First-principles data

Compound; Space group; Case; Functional; Remark; Result
NbN; P-6m2; In on N's site; r2SCAN meta-GGA; -; "net Bader charge of indium -0.50 e; atomic magnetic moment of indium 0 μ_B; relaxation volume 19.7 Å^3; shortest indium-niobium distance 2.44 angstrom; shortest indium-nitrogen distance 2.95 angstrom"
sphalerite ZnSe; -; V_Zn-In_Zn pair, charge -1, atom: In with 4 Se at 2.53 to 2.62 Å, part of the defect; r2SCAN meta-GGA; -; ground-state Bader charge of In 1.11 e
clean InP(110) slab; -; "surface In atom (bonded to 3 P, and to Cl of the adsorbate; 0.3 Å below the adsorbate-free surface's top heavy atom) beside reacted Si2Cl6 (split into Cl5Si2 (on P) and Cl (on In)), coverage 0.68 per nm²"; r2SCAN on r2SCAN+rVV10 geometries; other products may be lower; "Bader charge on In in the ground state 1.09 e; q_Bader(In) with the core hole (hole charge included) 1.28 e"
indium interstitial in amorphous CaMgSi₂O₆; -; charge +2, mean over cells' lowest sites; r2SCAN meta-GGA; a learned potential made the glass; "QB(In) 1.40 e; net spin magnetization 1 μ_B"
diamond-cubic Ge; #227; P_Ge-In_Ge pair, at the measured lattice, charge 0, atom: In with 1 P at 2.56 Å and 3 Ge at 2.56 Å, part of the defect; r2SCAN meta-GGA; -; ground-state Bader charge of In 0.51 e
cubic TiN; #225; In diffusing interstitially; r2SCAN meta-GGA; -; "QTAIM (Bader) net atomic charge of In at the saddle point 1.14 e; m_In at the TS 0 μ_B; saddle-point relaxation volume 30.5 Å^3; shortest In–N separation in the transition-state geometry 1.94 angstrom; shortest In–Ti separation in the transition-state geometry 2.28 angstrom"
HfN; Fm-3m; In on N's site; r2SCAN meta-GGA; -; "net Bader charge of indium -1.51 e; atomic magnetic moment of indium 0 μ_B; relaxation volume 21.5 Å^3; shortest indium-hafnium distance 2.51 angstrom"
β-Ga₂O₃; #12; Liᵢ-In_Ga pair, charge +1, on the Ga site with 6 O at 1.94 to 2.07 Å, atom: In with 6 O at 2.07 to 2.21 Å, part of the defect; r2SCAN meta-GGA; -; ground-state Bader charge of In 1.98 e